Relaxed structures from a DFT study of the gas-phase protolysis MoO2(CH3O)Br + CH3OH → MoO2(CH3O)2 + HBr

They can include metastable forms and fragments. Learned potentials proposed many of the starting structures.

A free molecule (2 C, 6 H, 1 Mo and 4 O atoms, singlet), relaxed in ωB97X-D3(BJ):
13
pbc="F F F"
Mo 0.838 0.061 0.372
C 0.616 -1.032 -2.414
H -0.312 -0.782 -2.952
H 0.962 -2.026 -2.737
H 1.389 -0.283 -2.654
O 0.356 -1.067 -1.019
C -1.491 0.972 2.026
H -2.454 0.544 1.705
H -1.053 0.332 2.81
H -1.663 1.98 2.433
O -0.621 1.073 0.908
O 2.063 1.079 -0.151
O 1.37 -0.852 1.673

The reactants' complex (1 Br, 2 C, 7 H, 1 Mo and 4 O atoms, singlet), relaxed in ωB97X-D3(BJ):
15
pbc="F F F"
Mo 0.226 0.284 -0.453
Br -2.168 0.189 -1.157
C 0.617 -1.687 -2.576
H 0.903 -2.42 -1.801
H -0.437 -1.85 -2.857
H 1.257 -1.816 -3.462
O 0.784 -0.367 -2.088
O 1.151 1.663 -0.259
O 0.711 -0.915 0.614
C -0.225 1.225 2.594
H 0.705 1.78 2.416
H -0.844 1.763 3.327
H 0.014 0.212 2.95
O -0.91 1.17 1.331
H -1.785 0.768 1.419
